1. InP (indium monophosphide) (F4̄3m), ordered substitutional alloy with Sn occupying 1/8 of the In sites, neutral In₇SnP₈ supercell, space group F4̄3m, uniaxial tension along [111], all other stress components relaxed: DFT (PBEsol) (remark: not checked against measurements; earlier instabilities weren't tested) ideal tensile strength (first peak of the true stress) 11.4 GPa, engineering tensile strain at the peak stress 18.4 %, change in the ideal tensile strength from the pure host's -9.0 %
2. Al3Sc (Pm-3m), L12 structure, under a constant hydrostatic tension of 2 GPa, in tension along [100], other stresses relaxed, stress and strain counted from the hydrostatic state: DFT (r2SCAN) (remark: not checked against measurements; in r2SCAN an instability sets in before the peak) ideal tensile strength (first peak of the true stress) 17.4 GPa, engineering tensile strain at the peak stress 27.5 %